Simulation summary

formula & system & functional & remark & quadrupole coupling C_Q of ⁷¹Ga [MHz] \\
\hline
amorphous InGaZnO$_{4}$ quenched at 3 K/ps & Ga atom (bonded to 4 O; 3.87 Å from the defect) (the higher in coupling of 2 such) at interstitial H (charge -1; as H on metal; nearest metals Zn at 1.8 Å, In at 1.9 Å, Zn at 2.5 Å, In at 3.4 Å and Zn at 3.5 Å) & LAK on r2SCAN geometries & such values missed their lab check; a learned potential made the glass; usually not the lowest form at this charge; includes a lasting rearrangement of the glass; the sign means little, as η is near 1 & -16.6 \\